Computed values

GLLB-SC gives a nanosheet of Sn3S4Se2 (isotropic in-plane strain of +0.5%) (remark: doubtful) an average electron effective mass of 0.37 m_0.

DFT-PBEsol predicts that PbWO5 [Pm] (in the unit cell of HfWO5) has an average electron effective mass of 0.50 m_0.

DFT-PBE gives ordered In0.5Ga1.5O3 [Cm] (under 12 GPa) an average electron effective mass of 0.23 m_0.

DFT-r2SCAN gives demicheleite-(Cl) (bismuth sulfochloride) ((001) biaxial strain, ε = +1%) an average electron effective mass of 0.73 m_0.